Simulation summary

compound  symmetry  theory  result
NaVO2(IO3)2·H2O  P2_1, no. 4  DFT-HSE06  calculated electronic band gap 4.4 eV
CaRu2O6  P-31m, no. 162  DFT-r2SCAN  modulus of rigidity 49.3 GPa; Young's modulus of elasticity 129 GPa; Poisson's ratio (μ) 0.31; ρ 4.94 g/cm3; bulk modulus B 97.6 GPa; universal elastic anisotropy index 0.80
Rb2VO2F3  Pnma, no. 62  r²SCAN + SOC  VB spin splitting 0.00 meV; valence-band spin-splitting coefficient α 0.00 eV Å; energy separation of the spin-split conduction bands 0.00 meV; coefficient α of the linear-in-k spin splitting in the conduction band 0.00 eV Å
Ba2Te3  I4_1/amd, no. 141  r²SCAN+rVV10  Ba-5d N(E_F) per eV per Ba atom 0.14; Te-5s N(E_F) per eV per Te atom 0.008; Te-5p N(E_F) per eV per Te atom 0.95
C13H12FNO4  P-1  r²SCAN+rVV10  V/N 9 Å3/atom
RbRa2BiO5  Immm, no. 71  DFT-HSE06  calculated direct gap E_g^dir 2.68 eV; calculated fundamental gap including spin–orbit effects 2.59 eV; calculated min. direct gap (incl. SOC) 2.66 eV
In3Ga12Sn  P4/mmm, no. 123  DFT-r2SCAN  real part of the dielectric function at 633 nm -49; dielectric loss factor ε″ at 633 nm wavelength 25
Tl2ZnFeF6  Immm  DFT-HSE06  largest unsigned sphere-projected magnetic moment among iron sites 3.51 μB
VFe2Pd6  C2/m, no. 12  DFT-r2SCAN  vanadium 3d occupation number per atom 3.7; DOS-weighted average of E − E_F over occupied V 3d states -2.03 eV; iron 3d occupation number per atom 6.4; DOS-weighted average of E − E_F over occupied Fe 3d states -3.66 eV; palladium 4d occupation number per atom 9.3; DOS-weighted average of E − E_F over occupied Pd 4d states -3.20 eV
YTiSbO6  P312, no. 149  DFT-r2SCAN  principal EFG component V_zz at the Sb site 2.62 ×10²¹ V/m²; (V_xx − V_yy)/V_zz at the Sb site 0.00; absolute value of the nuclear quadrupole coupling constant of antimony 34.4 MHz; maximum antimony nuclear quadrupole resonance (NQR) frequency 10.3 MHz; principal EFG component V_zz at the O site 6.35 ×10²¹ V/m²; (V_xx − V_yy)/V_zz at the O site 0.55
LaAcI4  P2/m, no. 10  r²SCAN+rVV10  distance between the nearest lanthanum and iodine atoms 3.25 Å; distance between the nearest actinium and iodine atoms 3.31 Å
CaGa4O7  Pmn21  DFT-r2SCAN  splitting of the top two valence bands 0.00 eV
LuFe6Ge6  P6/mmm, no. 191  DFT-r2SCAN  real part of the dielectric function at 633 nm 5.8; dielectric loss factor ε″ at 633 nm wavelength 23
BiAlSbO6  P-31c  DFT-r2SCAN  volume-normalized absorption cross section of a small nanosphere in water (400–700 nm) 14 μm²/μm³; volume-normalized absorption cross section of a small nanosphere in water (700–1350 nm) 12 μm²/μm³
YCoO3  Pnma  r²SCAN+U  hole effective mass along [100] 4.9 m_e; m_h* (∥ b) 5.7 m_e; hole effective mass along [001] 9.0 m_e
MnScGaS4  Pnma  r²SCAN shifted to the HSE06 gap  calculated excess of the optical onset over the energy gap 0.30 eV; threshold energy for direct absorption of 10 per micrometer 2.98 eV; optical absorption coefficient for vertical transitions at a wavelength of 589 nm 0.00 per μm; limiting efficiency of a 0.5-micrometre-thick solar cell based on the direct absorption spectrum 10.9 %